At the r2SCAN level, cubic Zr3Sn in Pm-3m, No. 221 shows a mean surface energy of the equilibrium shape of 1.516 J/m², a flatness of the equilibrium shape of 1, an elongation of the equilibrium shape of 1, a sphericity of the equilibrium shape of 0.94 and a formation energy of a 5 nm particle of -0.124 eV per atom.
According to PBEsol, orthorhombic ErCoGa in Pnma, No. 62 (remark: 4f moments left out) has a net magnetic moment of 0.0 μB per atom.
At the a search for surface states (r2SCAN+rVV10) level, monoclinic AgCdInS3 in Cc, No. 9 shows a calculated part of the gap that surface states fill of 0.01 eV, a calculated reach of filled surface states into the gap of 0.01 eV and a calculated reach of empty surface states into the gap of 0.00 eV.
According to HSE06, m = 4 monophosphate tungsten bronze W2O4(PO4) has a calculated band gap of 0.0 eV.
At the B3LYP level, tetragonal ordered Ge0.0625Si0.9375S2 in I-4, No. 82 shows a net magnetic moment of 0.0 μB per atom.
At the r2SCAN level, the (0001) hexagonal TaNb2AlB8 surface in P6/mmm, No. 191 shows a surface energy of 1.3 J/m².
According to r2SCAN+rVV10, cubic Pb31BiSe32 in Pm-3m, No. 221 has a net magnetic moment of 0.0 μB per atom.
At the r2SCAN level, the (001) surface of La2Cu2Ga in Immm shows an adsorption energy of OH by r2SCAN of -2.38 eV, an adsorption energy of Cl by r2SCAN of -3.26 eV and an adsorption energy of Cl less that of OH by r2SCAN of -0.875 eV.
According to r2SCAN, orthorhombic Pr6Zn5 in Immm, No. 71 has a formation energy of -0.3 eV per atom.
At the r2SCAN level, hexagonal Ba8Zn7Pt(CO3)8F16 in P-6, No. 174 (spin-restricted) shows a density of 5.22 g/cm³ and a cohesive energy of 5.23 eV/atom.
According to r2SCAN, hexagonal Nb2SnB in P63/mmc, No. 194 has a net magnetic moment of 0.0 μB per atom.
According to DD-RSH-CAM with spin-orbit coupling, tetragonal Ag2BeGeSe4 in I-4, No. 82 has a calculated band gap of 2.0 eV.
According to r2SCAN, tetragonal CaAg2SnSe4 in I-4, No. 82 has a net magnetic moment of 0.0 μB per atom.
According to r2SCANh, monoclinic Zn16VW7O32 in C2, No. 5 has a density of 6.58 g/cm³ and an energy above competing phases of 153 meV/atom.
According to r2SCAN+rVV10, Mg3CdTe4 in P-43m has a net magnetic moment of 0.0 μB per atom.
According to r2SCAN+rVV10, Ag16Zn8FeSn7Te8S24 in Cm (remark: the magnetic order is undecided) has a largest atomic moment of 3.50 μB, a magnetisation of 0.03 T, a size of the spin polarisation at Fermi level of 43 % and a lead of parallel spins over the best other order of 1 meV per magnetic atom.
According to HSEsol, monoclinic Ba(SCN)Cl in P21/m, No. 11 has a calculated band gap of 5.2 eV.
According to HSE06, orthorhombic Ca2La2O5 in Cmce, No. 64 has a formation energy of -3.1 eV per atom.
According to r2SCAN, triclinic Be8Al8MoSi7N24 in P1, No. 1 has a calculated band gap of 1.8 eV.
At the HSE06 level, Ag2Se in Pnma shows a calculated least direct gap of 0.28 eV, a calculated band gap with spin-orbit coupling of 0.27 eV, a density of 7.88 g/cm³ and an energy above competing phases of 27 meV/atom. As measured, Ag2Se (P212121) has a band gap of 0.07 eV (approximate) and a density of 8 g/cm³. As measured, Ag2Se (phase not stated) has a band gap of 0.15 eV (298 K, direct).
At the r2SCAN level, the (010) surface of Y11Pd4Cd9 in Cmmm shows a surface energy of 1.1 J/m².
At the r2SCAN level, tetragonal ZnIn2SnP4 in I-42m, No. 121 shows a density of 4.62 g/cm³, an energy above competing phases of 7 meV/atom and a cohesive energy of 3.20 eV/atom.
According to r2SCAN, Sm3BiO6 in R-3 (remark: 4f levels left out) has a calculated band gap of 3.1 eV.
At the HSE06 level, Ruddlesden-Popper SrNdCoO4 in I4mm, No. 107 (remark: 4f levels left out) shows a calculated least direct gap of 3.02 eV.
According to DD-r2SCANH with spin-orbit coupling, orthorhombic ZnBe2S3 in Fdd2, No. 43 has a calculated band gap of 4.7 eV.
At the r2SCAN level, the (105) tetragonal PrRh2Si2 surface in I4/mmm, No. 139 shows a surface energy of 1.6 J/m².
At the HSE06 level, orthorhombic Cs2SmF5 in Pnma, No. 62 (remark: 4f levels left out) shows a calculated band gap of 8.6 eV.
According to r2SCAN (on a learned potential's structures, which DFT didn't relax again where its forces were small, with any size correction from that potential's own relaxations), calcite CaCO3 in R-3c has a migration barrier for interstitial Cu along the easiest path of 0.39 eV.
According to r2SCAN+D4, monoclinic Ta2NbTe6 in Cm, No. 8 has a calculated band gap of 0.0 eV.
At the HSE06 level, orthorhombic Al5O3N3 in Pmm2, No. 25 shows a calculated least direct gap of 5.18 eV.
At the a hydrogen-like model (on r2SCAN's band mass) level, Ga on the Si site (GaSi) in monoclinic ordered BeSiAs0.5P1.5 in C2, No. 5 (remark: a hydrogen-like estimate) shows a defect's acceptor level, above the valence-band top of 0.06 eV and a defect's deepest level, from the nearer band edge of 0.06 eV.
According to r2SCAN, monoclinic CaYO2(O2) in Cm, No. 8 has a volume of 14 Å³ per atom.